DFT results

We ran HSE06 on orthorhombic NaIn₂Cl₃ [No. 65] and found that its calculated E_gap is 1.13 eV.
We ran r2SCAN+rVV10 on tetragonal GaHf₂AsTe₂ [No. 115] and found that its calculated E_gap is 0.00 eV.
When LiCu2VO4 [P-42m] is calculated with HSE06, the calculated E_gap is 2.11 eV.
We ran DD-r2SCANH on ScO(OH) [Pmn21] and found that its calculated E_gap is 7.54 eV.